Simulation summary

| Formula | Symmetry | System | Theory | Result |
|---|---|---|---|---|
| Pt2GaSn intermetallic | Pnma, #62 | - | r2SCAN | density of states at the Fermi energy including spin-orbit interaction 0.36 per eV per atom |
| C8H12I2 | C2/c, #15 | - | r2SCAN + SOC | spin splitting of the valence band 0.00 meV; coefficient α of the SOC-induced valence-band spin splitting 0.00 eV Å; conduction-band spin splitting Δc 0.00 meV; spin-splitting parameter α of the conduction band 0.00 eV Å |
| Sc6PtAl5 intermetallic | Cmmm, #65 | - | r2SCAN | imaginary dielectric function ε2 (interband only) at 0.5 eV 56; imaginary dielectric function ε2 (interband only) at 0.75 eV 41; imaginary dielectric function ε2 (interband only) at 1 eV 37; imaginary dielectric function ε2 (interband only) at 1.25 eV 33; imaginary dielectric function ε2 (interband only) at 1.5 eV 28; imaginary dielectric function ε2 (interband only) at 2 eV 22 |
| magnesium phosphide (MgP2) | Pna2_1, #33 | - | r2SCAN | formation energy per atom -0.48 eV per atom |
| Sr3Pt4Zn7 intermetallic | C2/m, #12 | - | r2SCAN | distance between the nearest platinum and zinc atoms 2.53 Å; shortest Zn–Zn distance 2.65 Å; distance between the nearest strontium and platinum atoms 3.10 Å |
| strontium tin selenide (SrSn2Se4) | I222, #23 | - | r2SCAN+rVV10 | effective mass of holes in the a direction 0.48 m₀; hole effective mass along the b axis 1.4 m₀; mh* along c 2.2 m₀ |
| BaCa2LaCu intermetallic | P4/mmm, #123 | - | r2SCAN | resistivity–mean free path product along the worst axis 32.9 ×10⁻¹⁶ Ω m² |
| nickel tin selenide (NiSnSe) | P2_13, #198 | - | r2SCAN | density of states at the Fermi energy including spin-orbit interaction 0.19 per eV per atom |
| fcc Fe | Fm-3m, #225 | - | r2SCAN | reflectance at 450 nm 49 %; reflectance at 550 nm 57 %; reflectance at 633 nm 60 %; reflectance at 650 nm 60 % |
| Al1 Cu1 Ga2 Ir2 Zr3 | Amm2, #38 | Mössbauer signal from 193Ir nuclei | r2SCAN | Ir isomer shift relative to Ir metal 1.48 mm/s |
| Bi4 Se1 Te5 | C2/m, #12 | - | r2SCAN+rVV10 | 6s-projected local density of states at the Fermi level per eV per bismuth atom 0.007; 6p-projected local density of states at the Fermi level per eV per bismuth atom 0.006; 5s-projected local density of states at the Fermi level per eV per tellurium atom 0.001; 5p-projected local density of states at the Fermi level per eV per tellurium atom 0.059; 4p-projected local density of states at the Fermi level per eV per selenium atom 0.006 |
| Ti3Zn2Al2 intermetallic | Cmmm, #65 | - | r2SCAN | bulk modulus B0 118 GPa |
| strontium palladium zinc germanide (Sr2Pd4Zn3Ge) | P-4m2, #115 | - | r2SCAN | average Bader charge of Sr 1.42 e; average Bader charge of Pd -0.81 e; average Bader charge of Zn 0.15 e; average Bader charge of Ge -0.06 e |
| B1 F2 Ga1 O3 Ra1 | P6_3/m, #176 | - | r2SCAN shifted to the HSE06 gap | direct optical absorption onset E_onset at 1 μm⁻¹ 7.40 eV; calculated excess of the optical onset over the energy gap 0.54 eV; direct optical absorption onset E_onset at 10 μm⁻¹ 8.23 eV; α at 589 nm (direct transitions only) 0.00 per μm; maximum theoretical PV efficiency for a 0.5-micrometer-thick absorber (direct absorption only) 0.0 % |
| CsTlTe2Se4 | I-42m | - | r2SCAN+rVV10 | calculated band gap Eg 0.00 eV |
| sodium osmium oxide (NaOsO4) | I4_1/a, #88 | - | r2SCAN | AFM–PM transition temperature TN 65 K; T_ord (mean field) 102 K; Weiss constant θ -101 K; magnon energy bandwidth 71 meV; maximum magnon propagation speed 32 km s⁻¹; slowest magnon speed 17 km s⁻¹ |
| sodium mercury fluoride (Na6Hg3F14) | P3, #143 | - | r2SCAN | saturation magnetisation μ_0M_s 0.067 T |
| Zn2GaSbO6 | R3 | - | HSE06 | calculated band gap Eg 3.43 eV |
| yttrium copper antimonide (Y3Cu3Sb4) | I-43d, #220 | - | r2SCAN | calculated band gap Eg 0.44 eV |
| LiTlOsBr6 | P-31c | - | r2SCAN+rVV10 | energy above the convex hull 64 meV/atom; cohesive energy 3.07 eV per atom; mass density 5.44 g/cm³; E_form (SOC) -0.665 eV per atom |
| La2Rh3AgSn4 intermetallic | P-4m2, #115 | - | r2SCAN | real part of the dielectric function at 633 nm -1.1; imaginary part of the dielectric constant at a wavelength of 633 nm 12 |
| ZrNiZn5 intermetallic | P4/mmm, #123 | - | r2SCAN | σ_abs/V for a small spherical nanoparticle in water at λ = 400–700 nm 18 μm²/μm³; σ_abs/V for a small spherical nanoparticle in water at λ = 700–1350 nm 7.4 μm²/μm³ |
| Sc2NiGa | Fm-3m | - | r2SCAN | volume per atom 17.2 Å^3/atom |
| potassium thallium uranium sulfide (KTl3U2S6) | C2/m, #12 | - | r2SCAN+rVV10 | U-projected spin moment magnitude from a calculation with spin-orbit coupling 1.71 Bohr magnetons |